Computed values

[r2SCAN ΔSCF on r2SCAN+rVV10 geometries] amorphous InGaZnO4 surface with OH at an areal density of 6.9 nm⁻², surface Ga atom (bonded to 4 O, and to O of the adsorbate; 2.6 Å below the adsorbate-free surface's top heavy atom) beside intact adsorbed H2O, coverage 0.86 per nm² (remark: its lab check passed, but had no case like this; one small patch, and a learned potential made the glass; the surface is metastable, as it has a lower form; its calibration, in a metal, may not carry over): EB(Ga 2p3/2) (adsorbate-free surface E_vac = 0, calibrated to one experimental line) = 1122.23 eV